Simulation summary

When Ba3PtO4 (I4/mmm) (+0.5% biaxial strain in the (001) plane) is calculated with PET-OMat-S+D3(BJ) (machine-learned potential), the cell volume per atom is 18.6 Å3/atom.
When Sr2CuAuO4 (P4/mmm) is calculated with PBEsol+DMFT, the maximum PM-phase persistent d-shell moment is 0.069 μ_B, the max. d-shell μ_inst is 0.791 μ_B and the quasiparticle mass renormalization is 1.029.